Simulation summary

Within DFT-r2SCAN, K(O2)4 (P1, #1) is found to have a VB effective density of states at 300 K of 7.4e+20 per cm³, a splitting between the top valence band and the next same-spin band of 2.59 eV and an energy distance to the opposite-spin VBM of 1.10 eV.
Within r²SCAN+rVV10, CsLiPuS3 (P21/m, #11) is found to have a VB effective density of states at 300 K of 1.1e+20 per cm³, a splitting between the top valence band and the next same-spin band of 0.01 eV and an energy distance to the opposite-spin VBM of 0.56 eV.
Within r²SCAN+U, ZnVO3 (P-1) is found to have a VB effective density of states at 300 K of 3.6e+20 per cm³, a splitting between the top valence band and the next same-spin band of 0.26 eV and an energy distance to the opposite-spin VBM of 1.87 eV.
SnVF4 (Cmmm) was studied in r²SCAN+U, where its VB effective density of states at 300 K equals 4.1e+20 per cm³, its splitting between the top valence band and the next same-spin band equals 0.17 eV and its energy distance to the opposite-spin VBM equals 1.84 eV.
KCoRhF6 (P312, #149) was studied in r²SCAN+U, where its VB effective density of states at 300 K equals 3.7e+21 per cm³, its splitting between the top valence band and the next same-spin band equals 0.00 eV and its energy distance to the opposite-spin VBM equals 0.03 eV.
Within r²SCAN+U, Li2Mn2OF6 (P-1, #2) is found to have a VB effective density of states at 300 K of 6.1e+20 per cm³, a splitting between the top valence band and the next same-spin band of 0.05 eV and an energy distance to the opposite-spin VBM of 1.61 eV.
Within r²SCAN+rVV10, USn2S4 (Pbam, #55) is found to have a VB effective density of states at 300 K of 2.5e+20 per cm³, a splitting between the top valence band and the next same-spin band of 0.00 eV and an energy distance to the opposite-spin VBM of 0.52 eV.
Within r²SCAN+rVV10, C12H16N4NiO4S (C2/c, #15) is found to have a VB effective density of states at 300 K of 3.1e+20 per cm³, a splitting between the top valence band and the next same-spin band of 0.00 eV and an energy distance to the opposite-spin VBM of 0.33 eV.